Compound & System & Functional & Remark & Zinc-67 quadrupolar coupling C_Q [MHz] \\
\hline
a-GaZnO (Ga:Zn = 1:1) & Zn atom (bonded to 4 O; 3.50 Å from the defect) at interstitial H (charge -1; as a hydroxyl; nearest metals Zn at 2.5 Å, Ga at 2.6 Å, Zn at 2.6 Å, Zn at 2.6 Å and Zn at 2.6 Å) & LAK on r²SCAN geometries & such values missed their lab check; a learned potential made the glass; it may ionize in a larger cell; metals trap two of the electrons, and in HSE06 such forms are almost never as stable as charge +1; includes a lasting rearrangement of the glass & -25.2 \\